crystal & space group & system & method & remark & result \\
\hline
Sc2ZrInO & P4/mmm & - & DFT-HSE06 & - & density of states within about 0.4 eV of the Fermi energy 0.556 states/eV per atom \\
ordered CoSn$_{0.25}$Si$_{1.75}$ & P$\bar{4}$3m & - & DFT-PBEsol & - & density of states within about 0.4 eV of the Fermi energy 0.351 states/eV per atom; maximum zone-centre vibrational frequency of the computational cell 386.3 cm⁻¹; ΔH$_{mix}$ relative to CoSi$_{2}$ (Fm$\bar{3}$m) and CoSn$_{2}$ (Fm$\bar{3}$m) 86.29 meV/atom \\
GeTe2 & I4/mcm & - & optB86b-vdW & doubtful & density of states within about 0.4 eV of the Fermi energy 0.293 states/eV per atom \\
SSeZr & Pmn2$_{1}$ & same cell size and shape as TiSSe & optB86b-vdW & - & density of states within about 0.4 eV of the Fermi energy 0.179 states/eV per atom \\
Ga$_{2}$LaMgNi$_{2}$ & C2/m & - & r2SCAN+rVV10 & - & density of states within about 0.4 eV of the Fermi energy 0.574 states/eV per atom \\
Ga3AlSeTeS4 & Cm & - & DFT-PBEsol & - & density of states within about 0.4 eV of the Fermi energy 0.098 states/eV per atom; ΔH$_{mix}$ relative to Ga$_{3}$AlSeTe$_{5}$ (Cm) and Ga$_{3}$AlSeS$_{5}$ (Cm) 31.84 meV/atom \\
CaLaPdRh & C2 & - & r2SCAN+SOC & - & density of states within about 0.4 eV of the Fermi energy 0.352 states/eV per atom \\
Al$_{3}$Ge$_{3}$Nb$_{2}$Ni$_{4}$ & I4/mmm & external pressure of 10 GPa & DFT-HSE06 & - & density of states within about 0.4 eV of the Fermi energy 0.210 states/eV per atom \\
Nb$_{5}$Rh & P2/m & - & DFT-PBEsol & - & density of states within about 0.4 eV of the Fermi energy 0.837 states/eV per atom \\
Pt$_{3}$V$_{2}$Zn & P4/mmm & - & DFT-HSE06 & - & density of states within about 0.4 eV of the Fermi energy 0.401 states/eV per atom \\
CoTiNi2N & P4/mmm & on the lattice of CoPtNi2N & AM05 & - & density of states within about 0.4 eV of the Fermi energy 1.401 states/eV per atom; maximum site-projected spin moment 0.000 μB \\
Ta3Nb5Au2 & Amm2 & - & AM05 & - & density of states within about 0.4 eV of the Fermi energy 0.968 states/eV per atom \\
AgAu$_{2}$CuSc$_{2}$ & I4/mmm & - & DFT-HSE06 & - & density of states within about 0.4 eV of the Fermi energy 0.287 states/eV per atom \\
Zr8AgAuIn2 & C2/m & - & DFT-r2SCAN & - & density of states within about 0.4 eV of the Fermi energy 0.862 states/eV per atom; maximum zone-centre vibrational frequency of the computational cell 215.4 cm⁻¹; ΔH$_{mix}$ relative to Zr$_{4}$AgIn (Cmmm) and Zr$_{4}$AuIn (Cmmm) 0.487 meV/atom \\
ordered Sn$_{0.2}$Ge$_{0.8}$ & C2/m & - & DFT-r2SCAN & - & density of states within about 0.4 eV of the Fermi energy 0.037 states/eV per atom; maximum zone-centre vibrational frequency of the computational cell 282.0 cm⁻¹ \\
CoNi$_{3}$Si$_{8}$ & Pm$\bar{3}$m & - & HISS & - & density of states within about 0.4 eV of the Fermi energy 0.095 states/eV per atom \\
HfInSc$_{2}$ & P4/mmm & - & DFT-HSE06 & - & density of states within about 0.4 eV of the Fermi energy 0.737 states/eV per atom; maximum zone-centre vibrational frequency of the computational cell 243.9 cm⁻¹ \\
CaMnAgGe2 & F222 & - & DFT-r2SCAN & - & density of states within about 0.4 eV of the Fermi energy 0.286 states/eV per atom; spin polarization near the Fermi level 6.18 %; maximum site-projected spin moment 4.032 μB; ΔH$_{mix}$ relative to CaAg$_{2}$Ge$_{2}$ (I4/mmm) and CaMn$_{2}$Ge$_{2}$ (I4/mmm) -19.15 meV/atom \\
AlIn$_{2}$Mg$_{3}$Y$_{6}$ & Immm & - & DFT-PBEsol & - & density of states within about 0.4 eV of the Fermi energy 0.654 states/eV per atom; Voigt–Reuss–Hill shear modulus 33.35 GPa; Young's modulus (Voigt–Reuss–Hill average) 83.81 GPa; maximum zone-centre vibrational frequency of the computational cell 243.4 cm⁻¹; ΔH$_{mix}$ relative to MgY$_{2}$Al (Fm$\bar{3}$m) and MgY$_{2}$In (Fm$\bar{3}$m) -1.082 meV/atom; Poisson's ratio (Voigt–Reuss–Hill average) 0.256 \\
ordered CoPt$_{4}$Zn$_{0.5}$Cd$_{0.5}$ & I4/mmm & - & WC & - & density of states within about 0.4 eV of the Fermi energy 0.853 states/eV per atom; spin polarization near the Fermi level -27.38 %; maximum site-projected spin moment 2.013 μB \\
Ba3CaZn4Ge4 & C2/m & - & DFT-r2SCAN & - & density of states within about 0.4 eV of the Fermi energy 0.247 states/eV per atom; maximum zone-centre vibrational frequency of the computational cell 211.0 cm⁻¹; ΔH$_{mix}$ relative to BaZnGe (P63/mmc) and CaZnGe (P63/mmc) 19.11 meV/atom \\
Bi$_{6}$CaIn$_{3}$Sr$_{2}$ & C2/m & +4.5% [001]/[010] shear strain & DFT-r2SCAN & - & density of states within about 0.4 eV of the Fermi energy 0.430 states/eV per atom; energy relative to the unstrained structure 2.261 meV/atom; shear component of the stress tensor 0.524 GPa \\
AuHf$_{3}$ & Pm$\bar{3}$n & - & DFT-r2SCAN & - & density of states within about 0.4 eV of the Fermi energy 0.875 states/eV per atom; maximum zone-centre vibrational frequency of the computational cell 209.9 cm⁻¹ \\
IrPb & P63/mmc & - & DFT-PBEsol & - & density of states within about 0.4 eV of the Fermi energy 0.618 states/eV per atom \\
Sr7CaP4 & R3m & - & HISS & - & density of states within about 0.4 eV of the Fermi energy 0.397 states/eV per atom \\
Co$_{2}$NiRu$_{2}$ & P2/m & - & DFT-r2SCAN & - & density of states within about 0.4 eV of the Fermi energy 1.075 states/eV per atom; spin polarization near the Fermi level -33.47 %; maximum site-projected spin moment 2.072 μB \\
GaIrRhSc & I$\bar{4}$m2 & - & DFT-PBEsol & - & density of states within about 0.4 eV of the Fermi energy 0.243 states/eV per atom \\
Cd$_{5}$Se$_{5}$SnTe & P3m1 & same cell size and shape as SnGe$_{5}$Se$_{5}$Te & WC & - & density of states within about 0.4 eV of the Fermi energy 0.172 states/eV per atom \\
CuHfZr$_{2}$ & P4/mmm & - & HISS & - & density of states within about 0.4 eV of the Fermi energy 0.654 states/eV per atom \\
InMnSn & P4/nmm & - & BEEF-vdW & - & density of states within about 0.4 eV of the Fermi energy 0.594 states/eV per atom; spin polarization near the Fermi level -31.54 %; maximum site-projected spin moment 3.479 μB \\
Cl$_{3}$F$_{3}$O$_{2}$W$_{2}$ & Pm & - & DFT-r2SCAN & - & density of states within about 0.4 eV of the Fermi energy 0.613 states/eV per atom \\
Hf3TiPd2 & P4mm & - & WC & - & density of states within about 0.4 eV of the Fermi energy 0.718 states/eV per atom \\